{"formula": "bare Ru(0001)", "case": "reaction Si(OH)(OtBu)3 → C12H27O4Si* + H* (by O-H scission; Si(OH)(OtBu)3 = tris(tert-butoxy)(hydroxy)silane) at a full inhibitor layer of aniline (bound by aniline → C6H6N* + ½ H2; 1.9 per nm²), less one molecule per cell,, 1.57 nm² cell", "xc": "rev-vdW-DF2//r²SCAN+rVV10", "remark": "not checked against measurements; an unconfirmed saddle", "transition-state energy referenced to the reactants at infinite separation [eV]": -1.47, "E_a from the adsorbed state [eV]": 0.03, "ΔE‡ shift of the TS level by the inhibitor (inhibited − uninhibited, best site on each) [eV]": -0.61}
{"formula": "amorphous SiO2 with 4.1 OH per nm²", "case": "reaction O-H* + Ir(MeCp)(chd) → O-Ir(chd)* + MeCpH (Ir(MeCp)(chd) = (1,3-cyclohexadiene)(methylcyclopentadienyl)iridium) at a full inhibitor layer of (dimethylamino)trimethylsilane (bound by SiMe3(NMe2) + H* → SiC3H9* + C2H7N; 2.8 per nm²), less one molecule per cell,, 1.45 nm² cell", "xc": "HSE06-D3(BJ)//r²SCAN+rVV10", "remark": "not checked against measurements; one patch of a glass that a learned potential made; the slab has a lower form", "transition-state energy referenced to the reactants at infinite separation [eV]": 1.44, "E_a from the adsorbed state [eV]": 2.23, "ΔE‡ shift of the TS level by the inhibitor (inhibited − uninhibited, best site on each) [eV]": 0.63, "ΔE, separated reactants → adsorbed products [eV]": 0.77, "reaction energy from the separated reactants to the separated products [eV]": 1.40}